When gaseous Mg2(C9H20NSi)4 in the saturated vapor over solid Mg2(C9H20NSi)4 (C9H20NSi has SMILES C[Si](C)(C)[N-]C1CCCCC1) (molecular crystal, space group P-1, 1 formula unit per primitive cell) is calculated with PBE0-D4//rev-vdW-DF2 (remark: the same calculation in rev-vdW-DF2 missed its lab check on differences between like compounds; melting and decomposition are ignored; this method overstates metal-organics' vapor pressures, on average over tenfold; a very soft mode may overstate the entropy and pressure), the mole fraction (at the temperature where the vapor pressure is 1 Torr) is 0.60.
When gaseous Zn2Br4 in the saturated vapor over solid ZnBr2 (framework structure, space group I41/acd, 16 formula units per primitive cell) is calculated with r²SCAN-D4//rev-vdW-DF2 (remark: the same calculation in rev-vdW-DF2 missed its lab check on differences between like compounds; melting and decomposition are ignored), the mole fraction (at the temperature where the vapor pressure is 1 Torr) is 0.032.